* Ir(111)-(2×2) with 0.25 ML of O in fcc sites, O atom (bonded to Mo) of intact adsorbed MoO2Cl2, coverage 0.98 per nm²: r2SCAN ΔSCF on r2SCAN+rVV10 geometries (remark: its lab check passed, but had no case like this; a bond of the surface opens) O 1s binding energy (referenced to the Fermi level, calibrated to one measured line) 529.71 eV
* monoclinic AuAl (space group P2_1/m): PBEsol + Boltzmann transport (remark: the same calculation in r2SCAN missed its lab check) phonon-limited resistivity at 373 K, xx component, along a 20.2 micro-ohm cm, ρ_yy at 373 K (phonon-limited, along b) 16.6 micro-ohm cm, electron–phonon-limited resistivity ρ_zz(373 K) 9.23 micro-ohm cm, off-diagonal xz component of the phonon-limited resistivity tensor at 373 K 1.34 micro-ohm cm, ρ_ph,avg at 373 K (average over directions) 13.7 micro-ohm cm
* thermal ALD of Mo on Mo(110) from MoO2(acac)2, then (CH3)3CNH2, doses: 10 Pa for 2 s then 100 Pa for 10 s, with 5 s purges, acac: acetylacetonate: a mean-field microkinetic model on r2SCAN+rVV10//rev-vdW-DF2 (worse than guessing on published processes) (remark: this model missed its lab check; the model has no sink for the precursor's carbon, so any that stays limits growth; no growth of Mo, with solid C favoured; that may be false, as this functional puts deposition too far uphill) net Mo gain per ALD cycle at a substrate temperature of 200 °C 0.00 atoms/nm², net Mo gain per ALD cycle at a substrate temperature of 300 °C 0.00 atoms/nm², net Mo gain per ALD cycle at a substrate temperature of 400 °C 0.00 atoms/nm²
* the gas-phase dissociative electron attachment e⁻ + GeH3(NH2) → GeH3 + NH2⁻: B2GP-PLYP-D3(BJ)//ωB97X-D3(BJ) (remark: not checked against measurements) 0 K thermochemical threshold energy 2.89 eV
* the reaction Rh(acac)(CO)2* → Rh(CH3C(O)CC(CH3)O)(CO)2* + H* on Al/Rh-terminated RhAl(110), acac: acetylacetonate: RPBE//rev-vdW-DF2 (remark: further bonds break past the saddle) transition-state energy relative to the adsorbed reactant 0.02 eV, transition-state energy referenced to the vapour-phase reactant -0.34 eV
* reaction cyclo[CH(SiH3)CHCHCHCH]* → cyclo[CH(SiH2)CHCHCHCH]* + H* on Si/Ti-terminated C54-TiSi2(131) (axes a < b < c): RPBE//rev-vdW-DF2 transition-state energy relative to the adsorbed reactant 0.06 eV, transition-state energy referenced to the vapour-phase reactant -0.60 eV
* amorphous In-Ga-Zn-O (In:Ga:Zn = 5:1:3), O atom (bonded to 2 In and 2 Zn; 2.82 Å from the defect) at an O vacancy holding one H (charge +1; as H on metal; the missing O was bonded to 3 In and 1 Ga; nearest metals Ga at 1.8 Å, In at 2.2 Å, In at 2.3 Å, In at 2.3 Å and In at 3.4 Å): r²SCAN (remark: such values missed their lab check; a learned potential made the glass; the sign means little, as η is near 1) NQCC C_Q for ¹⁷O 2.41 MHz, EFG asymmetry parameter η 0.94
* sinoite (Si2N2O), missing O atom paired with a H interstitial, charge +1, Cs symmetry: PBEsol at r2SCAN's lattice (remark: the H fills the vacancy) interatomic distance d_H–Si from the defect H, averaged over 2 adjacent Si atoms 1.700 Å
* product complex of the vapor-phase ligand redistribution MoOF4 + SiH2Cl2 → MoOClF3 + SiH2ClF, singlet: PBE0-D3(BJ)//ωB97X-D3(BJ) (remark: not checked against measurements) ΔH_298 with respect to the isolated reactants -48.9 kJ/mol
* non-crystalline Al2O3 with 7.2 surface OH groups per square nanometer, reaction O-H* + Mo(NMe2)4 → O-Mo(NMe2)3* + HNMe2 (Mo(NMe2)4 = tetrakis(dimethylamido)molybdenum) at a full inhibitor layer of bis(dimethylamino)dimethylsilane (bound by SiMe2(NMe2)2 + H* → SiC4H12N* + C2H7N; 1.8 per nm²), less one molecule per cell,, 1.11 nm² cell: HSE06-D3(BJ)//r2SCAN+rVV10 (remark: not checked against measurements; one patch of a glass that a learned potential made; the slab has a lower form) reaction energy with the products still adsorbed, referenced to the separated reactants -1.48 eV
* gaseous NbBr2⁻, quintet, anion of: niobium dibromide: ωB97M-V//ωB97X-D3(BJ) (remark: a ground state's spin is unsure) spin-state splitting E_triplet − E_quintet (no ZPE) 0.07 eV
* a free-standing (001) film of 7 cation layers cut from rutile (P42/mnm) TiO2, bare: PBEsol on r2SCAN+rVV10 geometries (remark: not checked against measurements) surface energy per unit area (mean of both faces) 1.55 J/m^2, absolute difference in E_vac between the top and bottom surfaces 0.00 eV
* CH3Cl adsorbed on Mo/N-terminated β-Mo2N(001): r2SCAN+rVV10//rev-vdW-DF2 (remark: the same calculation in rev-vdW-DF2 missed its lab check) adsorption energy E_ads (negative = bound) -0.85 eV, reaction energy to form it from the gases CH4, HCl and H2 0.10 eV
* diamond cubic Si (space group Fd-3m), S on Si's site, with the pure elements as reservoirs: r2SCAN with HSE06 band edges (remark: not checked against measurements) formation energy (E_F = E_g/2) 1.21 eV, equilibrium charge state for a mid-gap Fermi level 1 e
* bare Rh(111), surface Rh atom (bonded to 9 Rh, and to Cl of the adsorbate; level with the adsorbate-free surface's top heavy atom; one of 10 alike) beside reacted GeCl4 (split into Ge (on Rh) and 4 × Cl (on Rh)), coverage 1.01 per nm²: r2SCAN ΔSCF on r2SCAN+rVV10 geometries (remark: its lab check passed, but had no case like this; other products may be lower) Rh 3d5/2 binding energy (referenced to the Fermi level, calibrated to one measured line) 306.98 eV, ΔE_B(Rh 3d5/2) relative to the substrate line -0.24 eV, Rh 3d5/2 initial-state shift vs. the substrate line -0.31 eV, final-state (screening) contribution to the Rh 3d5/2 binding energy shift from the substrate line 0.07 eV
* β-phase Si3N4 (10-10) surface with areal densities of 4.5 NH2/nm² and 4.5 NH/nm², band of the antisymmetric N-H stretch of hydrogen-bonded NH2 bonded to Si (6 modes per cell), 1.3 nm² cell: HSE06-D3(BJ) (remark: not checked against measurements) I_IR per cell (E ⊥ surface) 1.4 km/mol
* the reaction Ru(CH2CHCHCH)* → Ru* + CH2CHCHCH* on Ru(10-15): harmonic transition-state theory on r2SCAN+rVV10//rev-vdW-DF2 (remark: the same calculation in rev-vdW-DF2 missed its lab check on barriers) log10(k_f/s⁻¹) at 200 °C 7.5, log10(k_f/s⁻¹) at 300 °C 8.4, log10(k_f/s⁻¹) at 400 °C 9.1, log10 k_b (s⁻¹ per site, unit coverages) at 300 °C 11.2
* gas-phase ion-pair formation e⁻ + SiMe3(iPr) → SiMe3⁻ + iPr⁺ + e⁻: CCSD(T)//ωB97X-D3(BJ) (remark: not checked against measurements) 0 K thermochemical threshold energy 10.15 eV
* W (space group Im-3m), in biaxial tension in (111), equal strains in the plane, free along its normal: r²SCAN (remark: past the first instability in r2SCAN) in-plane normal stress component parallel to [1-10] at the stress maximum (positive if tensile) 52.8 GPa, in-plane normal stress perpendicular to [1-10] at maximum stress (tension positive) 52.8 GPa, shortest interatomic distance d(W–W) at the highest stress for pairs that were neighbours before straining 2.52 Å, maximum W-W distance at maximum stress among pairs that are neighbors at zero strain 3.53 Å
* HexSH adsorbed on α-cristobalite SiO2(101) with 2.4 OSiMe3 and 2.4 OH per nm², coverage 0.61 per nm², intact: ωB97M-V//r2SCAN+rVV10 (remark: not checked against measurements; one of several forms of this termination) adsorption energy (negative if bound) -0.69 eV
* SiF on Ni-terminated δ-Ni2Si(100), axes b < a < c: rev-vdW-DF2 (remark: this method missed its lab check) reaction energy to form it from the gases HF, SiH4 and H2 -1.98 eV
* SiCl* → Cl* + Si* on Si-terminated tetragonal WSi2(112): rev-vdW-DF2 (remark: not checked against measurements) energy of reaction with all species adsorbed separately -0.58 eV
* low-density amorphous InGaZnO4 (5.53 g/cm³) with one O atom replaced by N, at an O site originally bonded to Zn at 1.84 Å, Zn at 1.87 Å, In at 2.11 Å, Fermi level at the conduction band minimum, against ½N2 and ½O2: HISS (remark: a learned potential made the glass; not checked against measurements, and a related check on crystals missed; a single hole may be bound too weakly; one site in one model; may include the glass's own relaxation) E^f (q = 0) 4.45 eV
* CoH* dissociation to Co* + H* at the Al/Co-terminated CoAl(110) surface: RPBE//rev-vdW-DF2 (remark: may include the slab's own magnetism) transition-state energy relative to the adsorbed reactant 0.01 eV
* gas-phase reaction ZnH(iPr) → ZnH + iPr: PBE0-D3(BJ) (remark: the same calculation in ωB97M-V missed its lab check) reaction enthalpy for bond cleavage at 298 K 244.3 kJ/mol, entropy of reaction at 298 K and 1 bar 163 J/(mol K)
* Gd,Sc-codoped t-Hf0.5Zr0.5O2 (P42/nmc) with 6.25% Gd and 6.25% Sc on the cation sublattice and 3.12% of O sites vacant for charge compensation, stress-free, one quasi-random Hf14Zr14Gd2Sc2O62 cell: LDA (remark: the same calculation in r2SCAN+rVV10 missed its lab check; the polar phase is strongly distorted) energy relative to the polar orthorhombic Pca2_1 phase -18.0 meV per formula unit
* gas-phase reaction Si(CH3)3(NHSi(CH3)3) + Si(NH2)4 → Si(CH3)3(NH2) + Si(CH3)3(NHSi(NH2)3), second reactant: a molecular model of an amino group; surface modeled: silicon nitride: r2SCAN-D4//ωB97X-D3(BJ) (remark: not checked against measurements) enthalpy of reaction at 298 K 0.7 kJ/mol
* cubic BN (space group F-43m), Fe on the B site, neutral, 5 unpaired electrons: r²SCAN off-centre shift of iron relative to the lattice site 0.00 Å
* interstitial H atom in the vicinity of the a-Al2O3/a-InGa3Zn2O8 interface, 1.9 Å into the amorphous Al2O3 from interface 1, bonded to 1 O at charge +1, bonded to 1 Ga at charge -1: r²SCAN (remark: one site in one model; one charge is only metastable; the H stays a proton, with its electrons on the stack's own atoms; its depth differs with its charge; the same calculation in HSE06 missed its lab check) (0/-1) charge transition level above the a-InGa3Zn2O8 VBM 2.26 eV
* gaseous CClBr2, name: dibromochloromethyl radical: ωB97M-V without VV10//ωB97X-D3(BJ) dipole moment 0.20 D
* elementary step CH3CH2OH* + * → CH3CHOH* + H* on Ni(111): harmonic transition-state theory on optB88-vdW//rev-vdW-DF2 (remark: the same calculation in rev-vdW-DF2 missed its lab check on barriers) log10(k_f/s⁻¹) at 200 °C 5.3, log10(k_f/s⁻¹) at 300 °C 6.6, log10(k_f/s⁻¹) at 400 °C 7.6, log10 k_b (s⁻¹ per site, unit coverages) at 300 °C 7.8, log10 of the reactive uptake coefficient per gas-surface collision at T = 300 °C -3.7
* isolated system of one neutral aluminum atom and one neutral niobium atom, lowest electronic state found, classical scattering by the repulsive part of the potential, by centre-of-mass energy: scalar-relativistic Hartree-Fock (remark: not checked against measurements) σ_MT(E = 100 eV) 3.86 Å², σ_MT(E = 300 eV) 2.21 Å², σ_MT(E = 1000 eV) 1.05 Å², σ_MT(E = 3000 eV) 0.495 Å²